Computed values

Crystal  Space group  Case  Theory  Remark  Result  observed
orthorhombic platinum silicide  -  neutral V_Si defect, periodic cell with 32 atoms  SCAN  -  electronic density of states near the Fermi level (within about 0.4 eV) 0.227 states/eV per atom  -
rock-salt yttrium antimonide  -  (001) slab, 18.6 Å thick film  r2SCAN  doubtful: it includes the strain energy of another functional's geometry  surface energy σ 0.6 J m-2  -
1T-tin diselenide  P-3m1, #164  sheet, layer count 5  HSE06@PBE  -  calculated minimum vertical band gap 1.453 eV  bulk SnSe2 (CdI2 type, P-3m1): smallest direct gap 1.62 eV (single crystal, 300 K, forbidden direct transitions, optical absorption edge)
Hg4RbAs3  P4/mmm, #123  -  PBE  -  a-axis lattice constant 5.255 Å; lattice constant c 8.019 Å  -
NiPdGe2  Pmm2, #25  -  PBE  -  mean atomic volume 15 Å3/atom  -
ordered Sb2Te2.5Se0.5  P1, #1  neutral H_i defect, periodic cell with 30 atoms  PBEsol  -  calculated energy separation between the highest filled and lowest empty states 0.000 eV  -
ordered Ge0.125Si0.875  Fmm2, #42  -  r²SCANh  -  calculated band gap 1.2 eV  -
TiTaC2  P4/mmm, #123  -  LDA (VWN)  -  electronic density of states near the Fermi level (within about 0.2 eV) 0.299 states/eV per atom; mean Fermi velocity ⟨v_F⟩ 6.879 10⁵ m/s  -
TiSiC2  P3m1, #156  neutral Ti_Si defect (site 2 of 2), -1.5% biaxial strain in the (0001) plane of the ordered structure, 32-atom supercell, referenced to the pure elements  LDA  doubtful: it includes the strain energy of another functional's geometry  energy of formation 0.6 eV  -
ordered PbZr0.5Ti0.5O3  P4mm, #99  -  HSEsol  -  calculated maximum gap around the Fermi energy 2.917 eV; calculated energy separation between the highest filled and lowest empty states 2.917 eV  -
rhombohedral bismuth ferrite  R3c, #161  Mn_Fe defect, 1/6 substitution  RPBE  -  cell spin magnetic moment 1 Bohr magnetons; maximum atom-resolved spin moment 3.832 Bohr magnetons  -
Co2ThAs2  P4/nmm, #129  (100) slab, 4.1 Å thick film  PBEsol  -  magnetization M 0.0 Bohr magnetons per atom  -